MoO2Br2 adsorbed on a full inhibitor layer of acetic acid (bound by AcOH + OH* → C2H3O2* + H2O; 5.4 per nm²), less one molecule per cell, on OH-terminated amorphous Al$_{2}$O$_{3}$ (7.2 OH nm⁻²) (1.11 nm² of surface per supercell) was studied in r²SCAN+rVV10 (remark: one patch of a glass that a learned potential made; the reference layer relaxed to a lower form; the slab has a lower form), where its d(Mo_mol···O_inh), shortest equals 2.14 Å, its Δz of the precursor's Mo from the undisturbed layer's top heavy atom, positive above it equals -0.7 Å and its adsorbate net charge from Bader analysis equals -0.13 e.